Computed values

DFT-r2SCAN predicts that Y3ScO6 [Ia-3] has an enthalpy of formation of -3.8 eV atom⁻¹.
r2SCAN+rVV10 gives PtPb₄ intermetallic [P4/nbm] an enthalpy of formation of -0.2 eV atom⁻¹.
DFT-r2SCAN gives Rh3PbBi2 [P6/mmm] an enthalpy of formation of 0.0 eV atom⁻¹.
r2SCAN+D4 predicts that NbSeBr [C2/m] has an enthalpy of formation of -1.0 eV atom⁻¹.
r2SCAN+rVV10 predicts that sodium mercury indium oxide (NaHg₂InO₄) [C2/m] has an enthalpy of formation of -1.2 eV atom⁻¹.
DFT-PBEsol predicts that Na9Ga25N25 [P3m1] has an enthalpy of formation of -0.5 eV atom⁻¹.
r2SCAN+rVV10 gives Dy₄O₃Cl₆ [P-31m] an enthalpy of formation of -3.3 eV atom⁻¹.
DFT (LDA) predicts that CuF3 [R-3c] has an enthalpy of formation of -1.5 eV atom⁻¹.
r2SCAN+rVV10 predicts that Pb₃SnSe₃I₂ [R3m] has an enthalpy of formation of -0.6 eV atom⁻¹.
r2SCAN+rVV10 gives zirconium chloride (ZrCl₄) [C2/m] an enthalpy of formation of -2.1 eV atom⁻¹. Measurements on ZrCl4 (P2/c) find a formation enthalpy of -980.5 kJ/mol, or -2.032 eV/atom (single crystal, 298 K).
r2SCAN+rVV10 gives Ba2HgTeO6 [I4/m] an enthalpy of formation of -2.0 eV atom⁻¹.
DFT-r2SCAN predicts that Tm₆Zn₂₃ intermetallic [Fm-3m] has an enthalpy of formation of -0.4 eV atom⁻¹.
DFT-r2SCAN gives lithium silicide (LiSi₈) [R3m] an enthalpy of formation of 0.1 eV atom⁻¹.
vdW-DF3-opt2 predicts that Li3H2 [R-3m] has an enthalpy of formation of -0.4 eV atom⁻¹.
r2SCAN+rVV10 predicts that BaPdBi intermetallic [Pnma] has an enthalpy of formation of -0.8 eV atom⁻¹.
DFT-r2SCAN gives half-Heusler ScNiSb an enthalpy of formation of -1.0 eV atom⁻¹.
HSE06+D3 gives TlSbTe2 [R-3m] an enthalpy of formation of -0.2 eV atom⁻¹.
DFT-r2SCAN predicts that Tl₃Pb intermetallic [Pm-3m] has an enthalpy of formation of 0.0 eV atom⁻¹.
DFT-r2SCAN gives actinium bismuth telluride (AcBiTe) [I4/mmm] an enthalpy of formation of -1.4 eV atom⁻¹.
DFT-r2SCAN predicts that AgAuBe₂ intermetallic [P2₁] has an enthalpy of formation of 0.0 eV atom⁻¹.
DFT-r2SCAN gives barium nickel ruthenium phosphide (BaNiRuP₂) [I-4m2] an enthalpy of formation of -0.9 eV atom⁻¹.
DFT-r2SCAN predicts that vanadium molybdenum boride (VMo₂B₄) [Immm] has an enthalpy of formation of -0.6 eV atom⁻¹.
r2SCAN+rVV10 gives strontium magnesium phosphide (SrMg₅P₄) [P-3m1] an enthalpy of formation of -1.0 eV atom⁻¹.
DFT-r2SCAN predicts that cesium gallium oxide (CsGaO₂) [Imma] has an enthalpy of formation of -2.0 eV atom⁻¹.